Simulation summary

## hafnium orthosilicate (HfSiO4) (space group I4_1/amd), Fe_Hf, charge 0, spin 3, about C1 symmetry, nucleus: O with 1 Si at 1.63 Å, 1 Fe at 2.11 Å and 1 Hf at 2.26 Å, 2.11 Å from the atom with the most spin
r²SCAN on HSE06 geometries results
remark: the ground state is unsure; the sign means little, as η is near 1
e²qQ/h for ¹⁷O: 2.85 MHz

## α-aluminum oxide, Pt_Al, charge -2, spin 1/2, about C1 symmetry, nucleus: O with 3 Al at 1.79 to 1.88 Å and 1 Pt at 2.12 Å, 2.12 Å from the atom with the most spin
r²SCAN on HSE06 geometries results
remark: this charge is never the stable one
e²qQ/h for ¹⁷O: 1.60 MHz
local spin population from Voronoi analysis: 0.094 electrons

## m-hafnia, (C_O + Lu_Hf) complex, charge 0, spin 1/2, on the O site with 3 Hf at a mean 2.08 Å, about C1 symmetry, nucleus: O with 3 Hf at 2.04 to 2.13 Å, 2.72 Å from the atom with the most spin
PBEsol on HSE06 geometries results
remark: the sign means little, as η is near 1
e²qQ/h for ¹⁷O: -0.56 MHz

## HZO (HfZrO4) (space group Pc), (W_Hf + H_i) complex, polar orthorhombic phase, Hf and Zr in alternate (001) planes, charge 0, spin 1/2, about C1 symmetry, nucleus: O with 1 W at 2.12 Å, 2 Zr at 2.16 to 2.30 Å and 1 Hf at 2.26 Å, 2.12 Å from the atom with the most spin
HSE06 results
remark: the sign means little, as η is near 1
e²qQ/h for ¹⁷O: -1.91 MHz
quadrupole asymmetry parameter: 0.98

## monoclinic ZrO2 (space group P21/c), Nb on Zr's site next to interstitial F, charge +1, spin 1/2, about C1 symmetry, nucleus: O with 3 Zr at 2.07 to 2.17 Å and 1 O at 2.25 Å, 2.25 Å from the atom with the most spin
r²SCAN on HSE06 geometries results
remark: a lower, rearranged state exists
e²qQ/h for ¹⁷O: -2.64 MHz
local spin population from Voronoi analysis: 0.195 electrons

## B1 magnesia, (B_Mg + V_O) complex, charge +2, spin 1/2, about Cs symmetry, nucleus: O with 6 Mg at 2.05 to 2.12 Å, 2.1 Å from the atom with the most spin, mean of 2 alike
r²SCAN on HSE06 geometries results
e²qQ/h for ¹⁷O: -0.46 MHz
local spin population from Voronoi analysis: 0.025 electrons

## anatase (titania), Mn_Ti, charge +1, spin 2, about Cs symmetry, nucleus: O with 1 Mn at 1.84 Å and 2 Ti at 1.95 to 1.99 Å, 1.84 Å from the atom with the most spin
r²SCAN on HSE06 geometries results
remark: a lower, rearranged state exists; a state with opposed spins is lower; the ground state is unsure
e²qQ/h for ¹⁷O: -3.81 MHz
local spin population from Voronoi analysis: 0.036 electrons

## bixbyite indium(III) oxide (space group Ia-3), (Al_In + Zn_In) complex, charge 0, spin 1/2, on the In site with 6 O at a mean 2.18 Å and the In site with 6 O at a mean 2.19 Å, about C1 symmetry, nucleus: O with 1 Al at 1.99 Å and 2 In at 2.24 to 2.35 Å, with the most spin
r²SCAN on HSE06 geometries results
remark: a lower, rearranged state exists
e²qQ/h for ¹⁷O: -10.8 MHz
local spin population from Voronoi analysis: 0.704 electrons

## cubic Y2O3 (space group Ia-3), Ca on Y's site next to Hf on Y's site, charge +1, spin 1/2, on the Y site with 6 O at a mean 2.28 Å and the Y site with 6 O at a mean 2.28 Å, about C1 symmetry, nucleus: O with 4 Y at 2.26 to 2.35 Å, 2.83 Å from the atom with the most spin
r²SCAN on HSE06 geometries results
e²qQ/h for ¹⁷O: -1.91 MHz
local spin population from Voronoi analysis: 0.092 electrons

## IGZO (InGaZnO4) (space group P2/m), (V_O + V_O) complex, Ga and Zn ordered in rows, charge +1, spin 1/2, on the O site with 3 In and 1 Zn at a mean 2.12 Å and the O site with 3 In and 1 Zn at a mean 2.12 Å, about C2h symmetry, nucleus: O with 1 Ga at 1.95 Å and 3 In at 2.18 to 2.26 Å, 2.18 Å from the atom with the most spin, mean of 4 alike
r²SCAN on HSE06 geometries results
remark: this charge is never the stable one
e²qQ/h for ¹⁷O: -1.59 MHz
local spin population from Voronoi analysis: 0.026 electrons

## ZrSiO4 (space group I41/amd), P on Si's site next to a vacancy of Zr, charge 0, spin 1/2, about C1 symmetry, nucleus: O with 1 Si at 1.63 Å and 2 Zr at 2.13 to 2.33 Å, 2.76 Å from the atom with the most spin
r²SCAN on HSE06 geometries results
remark: this charge is never the stable one; the sign means little, as η is near 1
e²qQ/h for ¹⁷O: 2.57 MHz

## β-gallium(III) oxide, (Be_Ga + In_Ga) complex, charge +1, spin 1, on the Ga site with 4 O at a mean 1.84 Å and the Ga site with 6 O at a mean 2.00 Å, about C1 symmetry, nucleus: O with 1 Be at 1.73 Å and 2 Ga at 1.93 to 2.11 Å, 2.59 Å from the atom with the most spin
r²SCAN on HSE06 geometries results
e²qQ/h for ¹⁷O: -7.87 MHz
local spin population from Voronoi analysis: 0.650 electrons